Simulation summary

When CH₂N* → CH₂* + N* on Al/Rh-terminated RhAl(110) is calculated with optB88-vdW//rev-vdW-DF2 (remark: not checked against measurements), the ΔE_rxn (species adsorbed separately) is 0.97 eV.

We ran rev-vdW-DF2//r2SCAN+rVV10 on the reaction Ru(EtCp)(dmpd) → Ru(EtCp)* + dmpd* (Ru(EtCp)(dmpd) = (2,4-dimethylpentadienyl)(ethylcyclopentadienyl)ruthenium) on OH-terminated amorphous Ta₂O₅ (4.7 OH nm⁻²) (in-plane cell area 1.27 nm²) (remark: not checked against measurements; one patch of a glass that a learned potential made; the slab has a lower form) and found that its reaction energy with the products still adsorbed, referenced to the separated reactants is 1.66 eV.

We ran detailed balance with unit sticking on RPBE//rev-vdW-DF2 on Cl_ad on the Al/Ir-terminated (110) facet of IrAl (remark: the same calculation in rev-vdW-DF2 missed its lab check on binding energies) and found that its log10 of the desorption rate constant in s⁻¹ at 200 °C is -15.2, its log10 of the desorption rate constant in s⁻¹ at 300 °C is -10.1 and its log10 of the desorption rate constant in s⁻¹ at 400 °C is -6.5.

When Cl on the Se site in 2H-tungsten diselenide (space group P6₃/mmc) is calculated with r2SCAN+rVV10, the Bader charge of the Cl atom in charge state +1 is -0.57 e.